DFT results

α-cristobalite SiO2(101) with 4.9 single silanols per nm², N atom (in Cl2H2HfN; bonded to 2 H and Hf; accepting an H bond from O) of the adsorbed product of the step O-HfCl3* + NH3 → O-HfCl2(NH2)* + HCl (earlier: HfCl4 binds at O-H and loses Cl as HCl), coverage 0.61 per nm² / r2SCAN ΔSCF on r2SCAN+rVV10 geometries (remark: its lab check passed, but had no case like this; the product may have lower forms) / core-level N 1s binding energy (from the vacuum level of the adsorbate-free surface, calibrated to one measured line) 403.90 eV
β-Si3N4(0001) slab terminated by 6.0 NH2 and 6.0 NH per square nanometer of surface, N atom (in C10H24MoN3; bonded to C and Mo; one of 2 alike) of the adsorbed product of the step N-H* + Mo(NtBu)2(NMe2)2 → N-Mo(NtBu)2(NMe2)* + HNMe2, coverage 0.67 per nm² / HSE06 ΔSCF on r2SCAN+rVV10 geometries (remark: its lab check passed, but had no case like this; the product may have lower forms) / core-level N 1s binding energy (from the vacuum level of the adsorbate-free surface, calibrated to one measured line) 401.41 eV / core-level N 1s binding-energy shift (relative to the substrate's own line) 0.97 eV
bare Ir(111) slab, N atom (bonded to N) of intact adsorbed N2, coverage 0.98 per nm² / r2SCAN ΔSCF on r2SCAN+rVV10 geometries / core-level N 1s binding energy (from the Fermi level, calibrated to one measured line) 398.93 eV
clean TiN(100), surface N atom (bonded to 5 Ti, and to Zr of the adsorbate; 0.1 Å above the adsorbate-free surface's top heavy atom) beside intact adsorbed ZrCl4, coverage 0.86 per nm² / RPBE ΔSCF on r2SCAN+rVV10 geometries (remark: its lab check passed, but had no case like this) / core-level N 1s binding energy (from the Fermi level, calibrated to one measured line) 397.65 eV / core-level N 1s binding-energy shift (relative to the substrate's own line) 0.43 eV
AlN(10-10) surface with every topmost Al capped by one NH2 and every topmost N by one H, surface N atom (bonded to H and Al, and to Hf of the adsorbate; 0.1 Å above the adsorbate-free surface's top heavy atom) beside the adsorbed product of the step N-H* + N-Hf(NH2)3* → (N)2Hf(NH2)2* + NH3 (earlier: HfCl4 binds at N-H and loses Cl as HCl, then NH3 replaces the grafted group's Cl with NH2, releasing HCl (three times)), coverage 1.08 per nm² / PBEsol ΔSCF on r2SCAN+rVV10 geometries (remark: its lab check passed, but had no case like this; the product may have lower forms) / core-level N 1s binding energy (from the vacuum level of the adsorbate-free surface, calibrated to one measured line) 400.84 eV / core-level N 1s binding-energy shift (relative to the substrate's own line) -0.11 eV
clean, distorted cubic TaN(100) surface, N atom (bonded to 2 C and Si, and to Ta of the surface; one of 2 alike) of intact adsorbed SiMe2(NMe2)2, coverage 0.65 per nm² / r2SCAN ΔSCF on r2SCAN+rVV10 geometries (remark: its lab check passed, but had no case like this; the thin slab distorts; the surface is metastable, as it has a lower form; partly dissociated, with a bond stretched by over 18%; the slab is probably too thin, so it may be 0.4 eV off; the hole is probably overscreened in this small cell) / core-level N 1s binding energy (from the Fermi level, calibrated to one measured line) 399.37 eV / core-level N 1s binding-energy shift (relative to the substrate's own line) 0.95 eV / final-state (screening) part of the N 1s shift (relative to the substrate's own line) 1.37 eV
hydroxylated m-HfO2(-111) with terminal and bridging OH coverages of 2.3 and 2.3 nm⁻², N atom (in C9H17HfN2O3; bonded to 2 C and Hf, and to Hf of the surface; one of 2 alike) of the adsorbed product of the step O-Hf(C5H5)(NMe2)2* + O3 → O-Hf(C5H5)(NMe2)(NMeCH2-OOOH)* (earlier: HfCp(NMe2)3 binds at O-H and loses NMe2 as HNMe2), coverage 0.76 per nm² / PBEsol ΔSCF on r2SCAN+rVV10 geometries (remark: its lab check passed, but had no case like this; the product may have lower forms) / core-level N 1s binding energy (from the vacuum level of the adsorbate-free surface, calibrated to one measured line) 403.33 eV
bare Ru(0001) slab, N atom (in C10H24N3W; bonded to C and W, and to Ru of the surface; one of 2 alike) of reacted W(NtBu)2(NMe2)2 (split into C10H24N3W (on Ru) and C2H6N (on Ru)), coverage 0.63 per nm² / r2SCAN ΔSCF on r2SCAN+rVV10 geometries (remark: its lab check passed, but had no case like this; other products may be lower) / core-level N 1s binding energy (from the Fermi level, calibrated to one measured line) 396.98 eV